Calculations on a recoiling N atom in GaN in P63mc (wurtzite structure, bonded to 4 Ga, 192-atom cell at 0 K, kicked along [-1 0.57 0.43 0.55], 33° from pointing at a bonded neighbour, on a line that passes 1.1 Å from the Ga atom 1.6 Å ahead, one trajectory after a recoil of 17.2 eV) with r²SCAN molecular dynamics yield a kinetic energy of the struck atom (at 2.92 fs) of 14.91 eV, a kinetic energy of the struck atom (at 3.66 fs) of 13.56 eV, a kinetic energy of the struck atom (at 5.16 fs) of 10.25 eV, a kinetic energy of the struck atom (at 7.64 fs) of 7.24 eV, a kinetic energy of the struck atom (at 11.81 fs) of 7.02 eV and a kinetic energy of the struck atom (at 17.48 fs) of 3.07 eV.
Calculations on the reaction cyclo[CH(SiCl)CHCHCHCH]* → cyclo[CH(Si)CHCHCHCH]* + Cl* on Si-terminated HfSi(210) (axes b < c < a) with harmonic transition-state theory on r²SCAN+rVV10//rev-vdW-DF2 (remark: the same calculation in rev-vdW-DF2 missed its lab check on barriers) yield a log10 of the forward rate constant in s⁻¹ (200 °C) of 10.2, a log10 of the forward rate constant in s⁻¹ (300 °C) of 10.6, a log10 of the forward rate constant in s⁻¹ (400 °C) of 10.9 and a log10 of the backward rate constant in s⁻¹ (300 °C, per site at unit coverages) of 11.7.